Simulation summary

Crystal	System	Method	Remark	Result
free pair of neutral calcium and hafnium atoms	lowest electronic state found	scalar-relativistic r2SCAN	-	highest occupied one-electron energy level at an internuclear separation of 0.7 Å -4.75 eV; highest occupied one-electron energy level at an internuclear separation of 0.8 Å -4.81 eV; highest occupied one-electron energy level at an internuclear separation of 0.9 Å -4.33 eV; highest occupied one-electron energy level at an internuclear separation of 1 Å -4.30 eV; highest occupied one-electron energy level at an internuclear separation of 1.1 Å -3.77 eV; highest occupied one-electron energy level at an internuclear separation of 1.2 Å -3.85 eV
shorted ferroelectric capacitor with P4mm KNbO3(001) meeting the terminal Ru plane of RuAl(001) at both interfaces	17 cation planes thick, ending in KO, CsCl-type RuAl strained to fit the film, abrupt single-domain model, planes counted from the interface that the polarization points away from	r2SCAN+rVV10	not checked against measurements; the electrode is strained by up to 5.8%	DOS at the Fermi level in cation layer 7 3.9e-05 per eV per cation; DOS at the Fermi level in cation layer 8 0.0032 per eV per cation; DOS at the Fermi level in cation layer 9 0.00012 per eV per cation; DOS at the Fermi level in cation layer 10 0.012 per eV per cation; DOS at the Fermi level in cation layer 11 0.00037 per eV per cation; DOS at the Fermi level in cation layer 12 0.035 per eV per cation
pseudomorphic Os on clean ZrN(100)	-	rev-vdW-DF2	the same calculation in r2SCAN+rVV10 missed its lab check on wetting	ΔE per atom for adding monolayer 1 from unstrained bulk metal (< 0 for wetting) 2.48 eV; energy per atom to add ML 2, referenced to strain-free bulk metal 0.13 eV; energy per atom to add ML 3, referenced to strain-free bulk metal 0.62 eV; areal energy cost of depositing the first monolayer from the bulk metal (negative if favorable) 3.80 J m-2; −E_ads per atom for the first monolayer, relative to free atoms (positive = bound) 6.23 eV
magnesium oxide (MgO)	vacancy–N complex (v_O–N_O), in its lowest form at each charge	r2SCAN	not checked against measurements	lowest eigenvalue of the elastic dipole tensor in charge state -1, with the Fermi level at the VBM (positive for lattice expansion) 6.7 eV; intermediate principal double-force moment of the defect (elastic dipole, positive = expansive), charge -1, Fermi level at the top of the valence band 7.3 eV; largest eigenvalue of the defect force-dipole tensor at charge -1, with the Fermi level at the valence band edge (positive when the defect expands the lattice) 7.5 eV
tetragonal (P42/nmc) HfO2 with V on 3.12% of the cation sites and N on 1.56% of the anion sites	stress-free, one quasi-random Hf31VO63N cell	LDA	not checked against measurements; the tetragonal cell is distorted, and is tetragonal only on average	minimum pseudocubic lattice parameter 5.005 Å; second-longest pseudocubic lattice parameter 5.028 Å; longest pseudocubic axis 5.131 Å
surface decomposition of SiCl2OCH(CH3)2* to SiClOCH(CH3)2* + Cl* on the Si termination of TiSi2(111) in the C54 phase	-	harmonic transition-state theory on RPBE//rev-vdW-DF2	-	log10 of the forward rate constant in s⁻¹ at 200 °C 8.8; log10 of the forward rate constant in s⁻¹ at 300 °C 9.5; log10 of the forward rate constant in s⁻¹ at 400 °C 10.0; log10(k_rev/s⁻¹) at 300 °C, per site at unit coverages 10.3
a-Ta2O5 (4.7 OH/nm²)	reaction Hf(OtBu)4 → Hf(OtBu)3* + OtBu* (Hf(OtBu)4 = tetrakis(tert-butoxo)hafnium), 1.27 nm² cell	HSE06-D3(BJ)//r2SCAN+rVV10	not checked against measurements; one patch of a glass that a learned potential made; the slab has a lower form	reaction energy to the adsorbed products, relative to the separated reactants -2.15 eV
H-covered 4H-SiC(0001) with bilayer steps, apart from the reacting sites	reaction SiCl3CH3(g) → SiCl2CH3* + Cl* (dissociative adsorption; SiCl2CH3 goes to the C atom and Cl to the Si atom) at an atom of a step's edge and a top atom bonded to it (bare C and bare Si), 2.62 nm² cell	RPBE//r2SCAN+rVV10	not checked against measurements	adsorption energy before reaction (negative if bound) 0.15 eV; energy of reaction, from isolated reactants to product -0.48 eV
gas-phase ion-pair formation e⁻ + InMeBr2 → InBr2⁻ + CH3⁺ + e⁻	-	PBE0-D3(BJ)//ωB97X-D3(BJ)	not checked against measurements	0 K thermochemical limit for the reaction 9.28 eV
O vacancy near the amorphous HfO2/amorphous InGaZn4O7 interface	0.8 Å into the amorphous HfO2 from interface 2, at a site bonded to 3 Hf	HSE06	one site in one model; the defect moves or rebonds away from this site	total spin magnetization in charge state +2 0.00 Bohr magnetons; shortest Hf···Hf separation across the vacancy, charge state +2 3.28 Å
gaseous Si(OMe)2(OiPr)⁺	singlet, cation of: isopropoxodimethoxosilicon	ωB97X-D3(BJ)	-	center-to-ligand d_min(Si–O) 1.558 Å; maximum centre-to-ligand Si–O distance 1.565 Å; smallest O–Si–O valence angle 118 °; max. bond angle O-Si-O 122 °
bare (111)-oriented rhodium surface	surface Rh atom (bonded to H and 9 Rh; level with the adsorbate-free surface's top heavy atom; one of 3 alike) beside adsorbed atomic H, coverage 1.01 per nm²	PBEsol ΔSCF on r2SCAN+rVV10 geometries	-	Fermi-referenced Rh 3d5/2 XPS binding energy calibrated to a single measured peak 306.79 eV; binding energy offset of the rhodium 3d5/2 photoemission peak from the substrate's own peak -0.43 eV